DFT results

With PBE, we obtain for HfTiO4 in I-4m2 (+1.5% biaxial strain in the (110) plane) (remark: doubtful) an effective mass of electrons of 0.87 m₀.